Calculated properties

* H interstitial defect in amorphous InGaZnO4, cooling rate = 3 K/ps, 168-atom sample no. 6: HSE06 (relaxed in HSE06) + transition-state theory with r2SCAN prefactors (remark: a learned potential made the glass; the activation energy is too high, to judge by measurements) log10 diffusion coefficient (cm²/s) of the defect with charge +1 at T = 100 °C -21.6, log10 diffusion coefficient (cm²/s) of the defect with charge +1 at T = 200 °C -17.2, log10 diffusion coefficient (cm²/s) of the defect with charge +1 at T = 300 °C -14.3, log10 diffusion coefficient (cm²/s) of the defect with charge +1 at T = 400 °C -12.2
* loss of H from cyclo[C(C(C)(CH3))CHCHC(CH2)CHCH]* to the surface, giving cyclo[C(C(C)(CH3))CHCC(CH2)CHCH]* + H*, on Ru(0001): harmonic transition-state theory on r2SCAN+rVV10//rev-vdW-DF2 (remark: the same calculation in rev-vdW-DF2 missed its lab check on barriers) log10 of the forward rate constant in s⁻¹ at 200 °C 5.3, log10 of the forward rate constant in s⁻¹ at 300 °C 6.7, log10 of the forward rate constant in s⁻¹ at 400 °C 7.7, log10(k_rev/s⁻¹) at 300 °C, per site at unit coverages 7.7
* otherwise H-passivated (110) surface of Si, band of the antisymmetric stretch of H bonded to two Si (one mode per cell) at the reacting site after the step SiH2Cl* → SiH* + HCl(g) (at two bonded surface atoms (Ge-SiH2Cl and Ge-H)), 1.3 nm² cell: r2SCAN+rVV10 (remark: the product may have lower forms) harmonic vibrational frequency 1597 cm-1, vibrational wavenumber in the harmonic approximation with hydrogen exchanged for deuterium 1130 cm-1
* amorphous In-Ga-Zn oxide (In:Ga:Zn = 2:2:1), O atom (bonded to 1 In, 1 Ga and 1 Zn; 2.51 Å from the defect) at interstitial H (charge +1; as a hydroxyl; nearest metals Zn at 2.3 Å, In at 2.5 Å, Zn at 2.6 Å, In at 2.6 Å and In at 2.8 Å): r2SCAN (remark: such values missed their lab check; a learned potential made the glass) ¹⁷O quadrupolar coupling constant C_Q 5.43 MHz, electric field gradient asymmetry parameter 0.33
* fluorinated m-HfO2(-111) slab with 18.3 F atoms per nm² of surface, Mo atom (bonded to 6 C) of intact adsorbed Mo(CO)6, coverage 0.76 per nm²: PBEsol ΔSCF on r2SCAN+rVV10 geometries (remark: its lab check passed, but had no case like this; the surface is metastable, as it has a lower form; its calibration, in a metal, may not carry over; a bond of the surface opens; less sure for a transition metal in a compound) Mo 3d5/2 XPS binding energy referred to the vacuum level of the surface before adsorption and calibrated to a single measured peak 234.63 eV
* gaseous [ZnBr2]2, name: zinc dibromide dimer: ωB97X-D3(BJ) Zn–Zn distance 3.175 Å, shortest zinc–bromine distance 2.247 Å
* gaseous RhBr(CO), name: bromo(carbonyl)rhodium: binary-encounter-Bethe (BEB) theory on Hartree-Fock orbitals with an ωB97M-V threshold (remark: not checked against measurements; Hartree-Fock's electronic state may differ from DFT's) σ_ion (total, electron impact, 70 eV) 11.9 Å², σ_ion (total, electron impact, 100 eV) 11.6 Å², σ_ion (total, electron impact, 200 eV) 9.31 Å², σ_ion (total, electron impact, 500 eV) 5.57 Å², σ_ion (total, electron impact, 1000 eV) 3.41 Å²
* Pt(MeCp)Me3 adsorbed on hydroxylated wurtzite ZnO(10-10), with 3.0 terminal OH, 3.0 bridging OH and 3.0 H2O per nm², coverage 0.75 per nm², intact: r2SCAN+rVV10 (remark: not checked against measurements) binding energy to the surface (negative if bound) -0.73 eV
* product complex of the gas-phase silylation Ir(EtCp)(chd) + SiH4 → Ir(SiH3)(chd) + EtCpH, singlet; EtCpH: 1-ethylcyclopentadiene, chd: 1,3-cyclohexadiene: r2SCAN-D4//ωB97X-D3(BJ) (remark: not checked against measurements) ΔH_298 with respect to the isolated reactants -26.5 kJ/mol
* amorphous InZnO_x (In/Zn = 1/1), O atom (bonded to 1 In and 3 Zn; 3.25 Å from the defect) at an O vacancy holding one H (charge +1; as H on metal; the missing O was bonded to 1 In and 3 Zn; nearest metals Zn at 1.9 Å, Zn at 2.0 Å, Zn at 2.2 Å, In at 2.4 Å and Zn at 3.0 Å): r2SCAN (remark: such values missed their lab check; a learned potential made the glass) ¹⁷O quadrupolar coupling constant C_Q -2.25 MHz, electric field gradient asymmetry parameter 0.84
* RuAl (space group Pm-3m), Fe migration by the vacancy mechanism, on Ru's site, paired with a vacancy of Ru: r2SCAN (remark: not checked against measurements) binding energy of the solute–vacancy pair (positive values mean binding) 0.07 eV
* crystalline silicon (Fd-3m) with 7.7×10²⁰ cm⁻³ of tin impurities occupying 1.56% of the lattice sites, periodic array of neutral dopants, at the undoped r2SCAN lattice, no spin-orbit coupling: LAK on r2SCAN geometries (remark: the same calculation in HSE06 missed its lab check) calculated change in E_g with doping (host-like valence edge to host-like conduction edge) -0.045 eV
* the gas-phase reaction Si(CH3)3(N(CH3)2) + cyclo[OSiH2OSiH2OSiH2OSiH2] → Si(CH3)3(OSiH2OSiH2OSiH2OSiH2N(CH3)2), second reactant: a molecular model of a siloxane ring of four Si; surface modeled: silica: r2SCAN-D4//ωB97X-D3(BJ) (remark: not checked against measurements) Δ_rH(298 K) -35.4 kJ/mol
* SiC (silicon carbide) (space group P63mc), oxygen replacing carbon at the silicon-core 90° Shockley partial basal dislocation, 4H polytype, Burgers vector 1/3⟨1-100⟩, line along ⟨11-20⟩, glide plane (0001), core structure: glide set, with the double-period reconstruction, one defect per 12.3 Å of line: r2SCAN distance between O and its closest neighboring atom at the core, charge 0 1.7 Å, Loewdin partial charge of the oxygen atom at the dislocation core, for overall defect charge 0 -0.74 e, distance of the lowest-energy site from the dislocation core centre, charge state 0 1.0 Å, excess Voronoi volume of its most stable site in the clean dislocation core, for charge state 0 2.7 %
* W (tungsten) (space group Im-3m), suspended (110)-oriented film, 0.67 nm in thickness,, 3 atomic layers, with 7 O atoms/nm² adsorbed in an ordered layer on the top face, 300 K, current along [1-1-1]: PBEsol + non-self-consistent spin-orbit coupling on rescaled r2SCAN geometries (remark: not checked against measurements) ballistic-limit G/W (chemical potential shift Δμ = -0.2 eV) 7.82 G₀/nm, ballistic-limit G/W (chemical potential shift Δμ = -0.1 eV) 7.49 G₀/nm, ballistic-limit G/W (chemical potential shift Δμ = +0.1 eV) 8.34 G₀/nm, ballistic-limit G/W (chemical potential shift Δμ = +0.2 eV) 8.86 G₀/nm
* RhH(CO)4 on Rh(111): optB88-vdW//rev-vdW-DF2 (remark: the same calculation in rev-vdW-DF2 missed its lab check; a bond is so stretched that an adsorbate may be little more than its pieces; some starts fell apart, so it may be short-lived) ΔE_ads (negative for stable adsorption) -3.64 eV, E_form using solid Rh and CH4, H2O and H2 gases as references 4.73 eV
* amorphous Al2O3 with 7.2 OH per nm², etch step *Al + *OH + HF(g) + H2O(g) → *Al-F + H2O(g) + H2O(g) (HF turning OH into H2O, with H2O as the proton's relay), 1.11 nm² cell: HSE06-D3(BJ)//r2SCAN+rVV10 (remark: not checked against measurements; a lower path may exist; one patch of a glass that a learned potential made; the surface is metastable, as it has a lower form) energy barrier from the adsorbed state 0.48 eV, apparent activation barrier relative to the separated reactants -1.02 eV, reverse barrier height referenced to the adsorbed products 0.45 eV
* freestanding (110)-oriented monoclinic Hf0.5Zr0.5O2 (P21/c) thin film with a thickness of 10 cation layers, Hf and Zr in alternate planes, bare: one-shot HSE06 on r2SCAN+rVV10 orbitals and geometries (remark: not checked against measurements) surface energy σ (mean of both faces) 1.4 J m-2, relative energy ΔE referenced to monoclinic P21/c bulk 344.8 meV per cation, energy of the parent bulk crystal relative to the bulk monoclinic (P21/c) phase 0.1 meV per cation
* unmodified copper (111), ordered monolayer of the carboxylic acid C9H18O2 (R-COOH → RCOO* + ½ H2, R = octyl), 5.21 molecules per nm², 2 per cell: optB88-vdW on rev-vdW-DF2 geometries (remark: this kind of calculation missed its lab check; such changes were mostly too negative; noisy by about 0.05 eV) work-function modification Δϕ due to the coating -0.99 eV
* capacitor at V = 0 (film: wurtzite Al0.75Sc0.25N (0001), both electrodes: CoSi2 (111) with Si termination), 8 cation planes thick, ordered alloy with zigzag chains of the rarer cation, fluorite-type CoSi2 strained to fit the film, abrupt single-domain model: RPBE on r2SCAN+rVV10 geometries (remark: not checked against measurements; an electrode reconstructed) out-of-plane electric field E_film (negative if opposed to the polarization P) 2.6 MV/cm
* S_Se in free-standing monolayer 1T-HfSe2: r2SCAN+rVV10 preferred charge state when the Fermi level lies at the middle of the band gap 0.00 e
* amorphous InGaO_x (In/Ga = 3/1), In atom (bonded to 5 O; 3.98 Å from the defect) at an O vacancy holding one H (charge +1; as H on metal; the missing O was bonded to 1 In and 2 Ga; nearest metals Ga at 2.1 Å, In at 2.3 Å, Ga at 2.7 Å, Ga at 3.3 Å and In at 3.5 Å): LAK on r2SCAN geometries (remark: such values missed their lab check, which had only other elements; a learned potential made the glass) ¹¹⁵In C_Q -261 MHz
* gaseous tetrafluoroethylene (C2F4), F atom (bonded to C; one of 4 alike), isolated molecule: r2SCAN+rVV10 r(F-C) 1.32 Å
* α-cristobalite SiO2 (101) with silanol number α_OH = 4.9 nm⁻² (single silanols), Hf atom (in HfI3; bonded to 3 I, and to 2 O of the surface) of the adsorbed product of the step O-H* + HfI4 → O-HfI3* + HI, coverage 0.61 per nm²: HSE06 ΔSCF on r2SCAN+rVV10 geometries (remark: its lab check passed, but had no case like this; its calibration, in a metal, may not carry over; the product may have lower forms; less sure for a transition metal in a compound) Hf 4f7/2 XPS binding energy referred to the vacuum level of the surface before adsorption and calibrated to a single measured peak 22.90 eV
* O interstitial in amorphous In-Ga-O (In:Ga = 1:2), at a site where it rests at charge 0 as a peroxide ion, with O bonded to Ga at 1.90 Å, Ga at 2.05 Å, and O bonded to Ga at 1.97 Å, Ga at 2.01 Å: HISS (remark: a learned potential made the glass; not checked against measurements, and a related check on crystals missed; a single hole may be bound too weakly; one site in one model) (−1/−2) level's depth below the conduction band minimum 2.47 eV, (−1/−2) level relative to the valence band maximum 1.53 eV
* pseudomorphic Ta on Rh(100): r2SCAN+rVV10 (remark: this method missed its lab check on wetting) differential formation energy per atom of monolayer 1, unstrained bulk metal reference (wetting if negative) -0.08 eV, layer-resolved formation energy per atom, ML 2, relative to unstrained bulk metal -0.12 eV, layer-resolved formation energy per atom, ML 3, relative to unstrained bulk metal 0.27 eV, excess surface energy of the monolayer-covered substrate over the bare substrate, bulk-metal reference -0.19 J m-2, adsorption energy per atom of the first monolayer, free-atom reference (positive = exothermic) 8.39 eV, overlayer-to-subsurface energy difference per atom, E_sub − E_surf, for the first ML capped by one substrate layer -1.12 eV
* free-standing ZrO2 slab (parent phase: polar orthorhombic Pca21, orientation: (001), cation layers: 6), polar axis c, with 3 H2O taken up on each face per 27 Å² cell, faces named by its polarization as cut: r2SCAN+rVV10 (remark: not checked against measurements; the film left that phase as it relaxed, and what it became depends on the search; some molecules are loosely bound and turn easily; sensitive to the arrangement of H; the k-mesh can miss a band edge) ionization potential (IP) on the positive-polarization side 6.06 eV, ionization potential (IP) of the negative polar face 5.22 eV, EA (positive polar face) 1.57 eV, EA (negative polar face) 0.73 eV, calculated bandgap (counting any surface states) 4.5 eV
* zincblende GeSi, rhodium on the silicon site (RhSi): r2SCAN (remark: the spin is unsure) number of singly occupied orbitals in the +1 charge state 0.0, number of singly occupied orbitals in the 0 charge state 1, number of singly occupied orbitals in the -1 charge state 0.0, Rh site-projected magnetic moment inside the PAW augmentation sphere, defect charge 0 0.30 μ_B
* Mo in place of one Ni atom 0.2 Å below the Al/Ni-terminated NiAl(110) surface: RPBE on rescaled rev-vdW-DF2 geometries (remark: the same calculation in rev-vdW-DF2 missed its lab check on pure metals) substitution energy ΔE_sub (Mo source: solid Mo, Ni sink: bulk ferromagnetic Ni) 1.71 eV, E_segr from a like site at 4.2 Å depth to this site (negative if exothermic) 0.08 eV
* YAl3N4 (space group Cm), fluorine interstitial (F_i), an ordered alloy: r2SCAN Bader charge of the F atom in charge state -1 -0.93 e
* rutile polymorph of TiO2, (001) film clamped to the lattice of MoO2, space group I-4, the ideal rutile cell's axes a ≤ b: PBEsol (remark: the same calculation in PBEsol on the r2SCAN+rVV10 structure missed its lab check) aa component of the electronic dielectric tensor 5.80, high-frequency relative permittivity ε_∞ in the b direction 5.80, ε^∞_cc 7.86
* SiCl2SiCl3 adsorbed on Sc/Si-terminated ScSi(010) (axes c < a < b): RPBE//rev-vdW-DF2 (remark: the same calculation in rev-vdW-DF2 missed its lab check; a bond is so stretched that an adsorbate may be little more than its pieces) E_f [HCl(g)/SiH4(g)/H2(g) reference] -4.90 eV